## Pd (Fm-3m), Si substituting for Pd, 1 in 27
r²SCAN+SOC results
electronic DOS in a window of about ±0.4 eV centered on the Fermi energy: 1.428 states/eV per atom

## MoW$_3$Ge$_2$Si$_6$ (C2/m)
optB88-vdW results
electronic DOS in a window of about ±0.4 eV centered on the Fermi energy: 0.153 states/eV per atom

## Pd$_5$ZrAs (P4/mmm), neutral As-on-Pd antisite ($\mathrm{As_{Pd}}$) (12-fold site), calculated in a cell of 28 atoms
DFT-HSE06 results
electronic DOS in a window of about ±0.4 eV centered on the Fermi energy: 0.350 states/eV per atom

## CuAu$_3$Mg (C2/c), neutral Cu-on-Mg antisite ($\mathrm{Cu_{Mg}}$), calculated in a cell of 30 atoms
DFT-r2SCAN results
electronic DOS in a window of about ±0.4 eV centered on the Fermi energy: 0.282 states/eV per atom

## Mn5Si3-type Zr5Si3 (P63/mcm), Co substituting for Si, 1 in 12
DFT-r2SCAN results
electronic DOS in a window of about ±0.4 eV centered on the Fermi energy: 0.619 states/eV per atom

## La6GeAs3S2 (P-1), neutral S interstitial, 36-atom cell
DFT-HSE06 results
electronic DOS in a window of about ±0.4 eV centered on the Fermi energy: 0.211 states/eV per atom

## Pd7Au6Sn3 (P4/mmm)
DFT-r2SCAN results
electronic DOS in a window of about ±0.4 eV centered on the Fermi energy: 0.348 states/eV per atom

## Cu$_5$Ag$_2$Ni (Pmmm), Pt-on-Cu substitution ($\mathrm{Pt_{Cu}}$) (next to 2 Ag and 10 Cu), substitution level 1/20
DFT-HSE06 results
electronic DOS in a window of about ±0.4 eV centered on the Fermi energy: 0.265 states/eV per atom

## Nb6Ta4MoTi (Imm2)
DFT-PBEsol results
electronic DOS in a window of about ±0.4 eV centered on the Fermi energy: 1.311 states/eV per atom
ΔE$_{mix}$ vs. Immm Nb$_6$Mo$_5$Ti and Immm Nb$_6$Ta$_5$Ti: -0.019 meV atom⁻¹

## Al$_4$Ta$_2$Sc (I4/mmm), Cd-on-Sc substitution ($\mathrm{Cd_{Sc}}$), substitution level 1/4
DFT-PBEsol results
electronic DOS in a window of about ±0.4 eV centered on the Fermi energy: 0.472 states/eV per atom

## Al$_6$Ni$_5$Pt (Pmmm)
DFT-HSE06 results
electronic DOS in a window of about ±0.4 eV centered on the Fermi energy: 0.298 states/eV per atom

## AuInSr$_2$N$_2$ (P4mm)
SCAN results
electronic DOS in a window of about ±0.4 eV centered on the Fermi energy: 0.685 states/eV per atom

## GaAlZn$_8$ (C2/m)
DFT-PBEsol results
electronic DOS in a window of about ±0.4 eV centered on the Fermi energy: 0.294 states/eV per atom
highest phonon frequency at q = 0 for the cell used in the calculation: 314.4 1/cm

## Cu$_4$RhTa (F$\bar{4}$3m), Ir-on-Rh substitution ($\mathrm{Ir_{Rh}}$), substitution level 1/4
DFT-HSE06 results
electronic DOS in a window of about ±0.4 eV centered on the Fermi energy: 0.199 states/eV per atom

## IrPd3Ge2Si2 (Pm), As substituting for Ge (site 2 of 2), 12.5% As
DFT-r2SCAN results
electronic DOS in a window of about ±0.4 eV centered on the Fermi energy: 0.253 states/eV per atom

## FeTaGe (P6$_3$mc), Nb-on-Ta substitution ($\mathrm{Nb_{Ta}}$), substitution level 1/12
r²SCAN+rVV10 results
electronic DOS in a window of about ±0.4 eV centered on the Fermi energy: 0.430 states/eV per atom
degree of spin polarisation around E$_F$: -35.18 %
net spin magnetic moment per cell: 18.58 Bohr magnetons
largest on-site spin moment: 1.900 Bohr magnetons

## In$_2$PtPd (P4/mmm)
rVV10 results
electronic DOS in a window of about ±0.4 eV centered on the Fermi energy: 0.401 states/eV per atom
ΔE$_{mix}$ vs. Pm$\bar{3}$m PdIn and Pm$\bar{3}$m PtIn: -6.539 meV atom⁻¹

## Ga$_2$Pd$_4$YCa (P$\bar{6}$m2)
LAK results
electronic DOS in a window of about ±0.4 eV centered on the Fermi energy: 0.454 states/eV per atom

## Ca2Cu3O5 (Cmmm)
DFT-PBEsol results
electronic DOS in a window of about ±0.4 eV centered on the Fermi energy: 0.258 states/eV per atom

## Sc2V2GeSi (P4mm), Hf substituting for Sc (5-fold site), 25% Hf
DFT-PBEsol results
electronic DOS in a window of about ±0.4 eV centered on the Fermi energy: 0.833 states/eV per atom
net spin magnetic moment per cell: 0.000 Bohr magnetons
largest on-site spin moment: 0.000 Bohr magnetons

## La$_2$CaSbN (P4/mmm)
MS-B86bl results
electronic DOS in a window of about ±0.4 eV centered on the Fermi energy: 0.650 states/eV per atom

## Ni3AgCu4 (Pmm2)
optPBE-vdW results
electronic DOS in a window of about ±0.4 eV centered on the Fermi energy: 1.033 states/eV per atom
degree of spin polarisation around E$_F$: -11.75 %
largest on-site spin moment: 0.168 Bohr magnetons

## InPd$_{14}$Mg (P4/mmm), neutral O at an interstitial site ($\mathrm{O_{i}}$), calculated in a cell of 32 atoms
DFT-PBEsol results
electronic DOS in a window of about ±0.4 eV centered on the Fermi energy: 1.189 states/eV per atom

## AuPdTi$_6$ (Pm$\bar{3}$), neutral Pd vacancy ($\mathrm{V_{Pd}}$), calculated in a cell of 32 atoms
AM05 results
electronic DOS in a window of about ±0.4 eV centered on the Fermi energy: 1.282 states/eV per atom

## Ru4Pt (P63/mmc), Pd substituting for Pt, 12.5% Pd
DFT-r2SCAN results
electronic DOS in a window of about ±0.4 eV centered on the Fermi energy: 0.915 states/eV per atom

## In$_4$PSb$_3$ (R3m), neutral Sb vacancy ($\mathrm{V_{Sb}}$) (site 2 of 3), calculated in a cell of 32 atoms
DFT-r2SCAN results
electronic DOS in a window of about ±0.4 eV centered on the Fermi energy: 0.132 states/eV per atom

## AuPtCa$_2$N (P4/mmm), S-on-N substitution ($\mathrm{S_{N}}$), substitution level 1/8
DFT-r2SCAN results
electronic DOS in a window of about ±0.4 eV centered on the Fermi energy: 0.389 states/eV per atom

## A15 V3Pt (Pm-3n), Pb substituting for Pt, 1 in 8
DFT-r2SCAN results
electronic DOS in a window of about ±0.4 eV centered on the Fermi energy: 1.094 states/eV per atom

## Zr$_2$Al$_4$C$_5$ (R$\bar{3}$m), Ru-on-Zr substitution ($\mathrm{Ru_{Zr}}$), substitution level 1/8
AM05 results
electronic DOS in a window of about ±0.4 eV centered on the Fermi energy: 0.221 states/eV per atom

## Mn$_3$WTi$_2$ (P4/mmm)
DFT-r2SCAN results
remark: doubtful: the average over energy may be far from the value at the Fermi level itself, and can even change the other way
electronic DOS in a window of about ±0.4 eV centered on the Fermi energy: 0.524 states/eV per atom

## PdNb$_6$Ta (I4/mmm), neutral Nb-on-Pd antisite ($\mathrm{Nb_{Pd}}$), calculated in a cell of 32 atoms
DFT-PBEsol results
electronic DOS in a window of about ±0.4 eV centered on the Fermi energy: 0.963 states/eV per atom

## HfNb2Mo3N6 (P312), Ta substituting for Nb (site 2 of 2), 1 in 6
MS1 results
electronic DOS in a window of about ±0.4 eV centered on the Fermi energy: 0.362 states/eV per atom